Calculated properties

Crystal  Symmetry  Method  Remark  Energy of formation [eV/atom]
CaPt$_2$AlSi  P4/nmm, no. 129  MS-B86bl  -  -1.00
BaAgF$_6$  R-3m, no. 166  PBEsol  -  -2.06
CrMo2SiN2  P4mm  LDA  doubtful: it includes the strain energy of another functional's geometry  -0.63
Ag2LiSbTe4  I-42m  PET-OMAD-S+D3(BJ) (machine-learned potential)  -  -0.03
FeCo$_3$Pd$_3$  Imm2, no. 44  MACE-MPA-0 (machine-learned potential)  -  0.03
ScRh$_2$CoB  P4/mmm, no. 123  PET-OMat-S (machine-learned potential)  -  -0.63
MgPb$_2$Hg$_2$Te$_5$  Imm2, no. 44  PET-OMat-S (machine-learned potential)  -  -0.31
Ir$_5$Pd  P-3m1, no. 164  MACE-MPA-0 (machine-learned potential)  -  0.03
Ir$_2$PbB$_2$  I4/mmm, no. 139  LDA  doubtful: it includes the strain energy of another functional's geometry  0.05
Sr$_2$WAgO$_6$  C2/m, no. 12  AM05  doubtful: it includes the strain energy of another functional's geometry  -2.20
CrSb$_2$Se$_6$  R3, no. 146  r2SCAN  doubtful: it includes the strain energy of another functional's geometry  -0.26
Mg3Cu4Sn  I4/mmm  r2SCAN+SOC  -  -0.05